1. Sc6AlN7 (space group Immm), -1.6% biaxial strain in the (001) plane: HSE computed band gap 1.05 eV
2. tetragonal PdAuAgIn (space group #119): GGA-PBEsol density of states within about 0.2 eV of the Fermi level 0.382 states/eV per atom, mean Fermi velocity 9.016 10⁵ m/s, shear modulus (Hill average) 31.11 GPa, Young's modulus (Hill average) 87.01 GPa, elastic constant C11 166.6 GPa, elastic constant C12 122.7 GPa
3. monoclinic SrMoO$_{4}$ (strontium molybdate) (space group #11): HSE06+BSE binding energy of the lowest direct exciton 2.367 eV, energy of the lowest bright exciton 3.903 eV, refractive index at 589 nm with excitons 1.943; vs measured: SrMoO4 (I41/a): refractive index 1.91 (at 589 nm)
4. monoclinic VMoNbS$_{6}$ (space group #8), ε$_{biax}$ = +2% in the (001) plane, all other strains zero: HSE06+D3(BJ) (remark: doubtful) computed band gap 0.28 eV
5. PtTeSe (space group P3m1): HISS (remark: doubtful: it relaxed to a cell whose proportions differ from the given one's by over 8%) computed band gap 0.60 eV
6. ZrPtS3Te (space group P3m1), on the lattice of ZrHfS3Te: HSE density of states within about 0.2 eV of the Fermi level 0.153 states/eV per atom
7. tetragonal AuGaTe$_{2}$ (space group #122): PBEsol+SOC elastic constant C44 27.27 GPa, Poisson's ratio (Hill average) 0.335, longitudinal speed of sound in a polycrystal 3.332 km/s, transverse speed of sound in a polycrystal 1.662 km/s, elastic Debye temperature 179.8 K
8. Na2TiF6 (space group P-62m): HSE computed smallest direct gap 6.044 eV
9. Cd3ZnS4 (space group P-43m): HSE computed smallest direct gap 2.355 eV
10. In2Al3P5 (space group R3m): r²SCAN formation energy -0.57 eV per atom
11. cristobalite-type PNO (space group #24), under uniaxial strain of -1.6% in the [100] direction: r²SCAN energy relative to the unstrained cell 1.044 meV/atom, uniaxial stress, positive in tension -1.665 GPa
12. tetragonal Fe$_{2}$Sn$_{3}$Si (space group #107): GGA-PBEsol magnetic moment 0.10 μB per atom
13. orthorhombic TiNbCN (space group #51): r²SCAN density 6.649 g/cm³, mean distance to the nearest neighbour 2.178 Å, lattice constant a 5.231 Å, lattice constant b 3.029 Å, lattice constant c 5.258 Å, mean distance from the Ti site to its 6 nearest neighbours 2.185 Å
14. cubic BaSrAuAg (space group #216): PET-OMat-S (machine-learned potential) lowest optical phonon at the zone centre (negative if imaginary) 40.61 cm⁻¹
15. tetragonal Ti$_{4}$TaIr$_{3}$ (space group #139): GGA-PBEsol elastic constant C33 363.8 GPa, elastic constant C44 86.74 GPa, Poisson's ratio (Hill average) 0.341, longitudinal speed of sound in a polycrystal 5.027 km/s, transverse speed of sound in a polycrystal 2.466 km/s, elastic Debye temperature 335.0 K
16. monoclinic Ba$_{2}$O$_{8}$I$_{3}$Br (space group #5): r²SCAN (remark: doubtful: the cell and its end members may not have kept one structure) energy of mixing from BaO4Br2 and BaO4I2 in the Ccce structure 0.629 meV/atom
17. CuPN2 (space group I-42d): r2SCANh computed band gap 3.03 eV
18. tetragonal TaAsO$_{5}$ (space group #129): HISS+SOC computed band gap 6.36 eV
19. monoclinic Ti$_{2}$Bi$_{5}$Se$_{12}$ (space group #12): GGA-PBEsol elastic Debye temperature 169.9 K
20. orthorhombic Li$_{2}$MgBrCl$_{3}$ (space group #38): BLYP mean electronic relative permittivity 2.943, long-wavelength refractive index (mean over directions) 1.715
21. rhombohedral In$_{7}$N$_{3}$Sb$_{4}$ (space group #146): HSE density of states within about 0.4 eV of the Fermi level 0.198 states/eV per atom
22. tetragonal Ca$_{4}$GaSb (space group #123): PBEsol+SOC density of states within about 0.2 eV of the Fermi level 0.424 states/eV per atom
23. rhombohedral NiGeO$_{3}$ (space group #148): r²SCAN formation energy -1.57 eV per atom
24. orthorhombic Ir$_{2}$Ni (space group #71): BEEF-vdW computed band gap 0.00 eV